Computed values

PBEsol predicts that the (100) Ba2GaSe surface (Cmcm) (9.4 Å thick film) has a WF of 2.2 eV.

PBEsol predicts that the (010) Ru3Co2Cu surface (Amm2) (5.2 Å thick film) has a surface energy γ of 3.0 J m⁻².

PBEsol predicts that Hf4AlP (I422) has a bulk modulus B of 140 GPa.

HSE06@PBE predicts that a nanosheet of Sn2S3Se (Cm) (layer count 2) (remark: doubtful) has an ionisation energy of 7.0 eV.

HSE06 predicts that the (10-11) surface of Pd2NiSn4 (R-3m) (3.6 Å film) (remark: doubtful) has a density of states within about 0.2 eV of the Fermi energy of 0.500 states/eV per atom.

LDA gives the (010) Ni3Si4 surface (C2/m) (7.2 Å thick film) (remark: doubtful: it includes the strain energy of another functional's geometry) a surface energy γ of 2.0 J m⁻².

r2SCAN predicts that Ge_P in BaSrAg2P2 (P-3m1) (substituted fraction x = 1/8) has a ΔE_sub of 1.4 eV.

HSE06 predicts that neutral Ti_Nb in Ti2Nb2C3 (P-1) (28 atoms per supercell, pure elements as reference) (remark: doubtful: it includes the strain energy of another functional's geometry) has an energy of formation of -0.4 eV.

PBEsol gives the (110) Al2CS surface (I-42d) (5.3 Å thick film) a CBM depth below vacuum of 4.3 eV.

SevenNet-l3i5 (machine-learned potential) predicts that the (001) Hf2Ni3Cu4 surface (C2/m) (12.0 Å thick film) has a surface energy γ of 1.5 J m⁻².

r2SCAN predicts that neutral Te_Pd in Pd3Te8 (R-3) (33 atoms per supercell) has a density of states within about 0.4 eV of the Fermi energy of 0.507 states/eV per atom.

r2SCAN gives Na_Ga in gallium(III) arsenide (substituted fraction x = 1/16) a ΔE_sub of 2.4 eV.

PET-MAD-S 1.6 (machine-learned potential) predicts that V5W4 (I4/mmm) has a bulk modulus B of 191 GPa.

r²SCAN+rVV10 predicts that Ni_In (3-fold site) in In3Se4 (R-3m) (substituted fraction x = 1/12) (remark: doubtful) has a total spin magnetic moment of the cell of 1.751 μ_B.

r²SCAN+D3(BJ) predicts that a sheet of InGaSSe (Cm) (1 layer) (remark: doubtful) has a CBM depth below vacuum of 3.5 eV.

LDA gives H_O (6-fold site) in Ca6SnO8 (Fm-3m) (substituted fraction x = 1/16) (remark: doubtful) a total spin magnetic moment of the cell of 0.004 μ_B and a largest on-site spin moment of 0.000 μ_B.

vdW-DF3-opt2 gives Y3Cu4Zn2 (C2/m) (remark: doubtful: it includes the strain energy of another functional's geometry) an enthalpy of formation of -0.3 eV/atom.

HSE06 predicts that neutral V_Sn in Ba5Sn2Bi (I4/mcm) (32 atoms per supercell, pure elements as reference) (remark: doubtful: it includes the strain energy of another functional's geometry) has an energy of formation of 2.5 eV.

r2SCAN gives a neutral Co vacancy in FeCo2PtNi4 (Pmmm) (32-atom cell) a density of states within about 0.4 eV of the Fermi energy of 0.761 states/eV per atom, a spin polarization P close to the Fermi level of -63.13 %, a total spin magnetic moment of the cell of 38.84 μ_B and a largest on-site spin moment of 3.150 μ_B.

PET-OMAD-S (machine-learned potential) predicts that Ga2SeS (R3m) (remark: doubtful: it includes the strain energy of another functional's geometry) has an enthalpy of formation of -0.6 eV/atom.

PBEsol gives Zr_Y (20-fold site) in Y3Ag2Al7 (R-3m) (8.33% Zr doping) a density of states within about 0.4 eV of the Fermi energy of 0.364 states/eV per atom.

LDA gives a sheet of NbFe2Te3 (P21/m) (2 layers) a density of states within about 0.2 eV of the Fermi energy of 0.554 states/eV per atom, a spin polarization P close to the Fermi level of -18.98 % and a largest on-site spin moment of 2.293 μ_B.

PBEsol gives VW4Si10 (Fmmm) an enthalpy of formation of -0.5 eV/atom.

r2SCAN predicts that neutral Pd_Ag in ZrPd5Ag2 (I4/mmm) (32 atoms per supercell, pure elements as reference) has an energy of formation of -0.1 eV.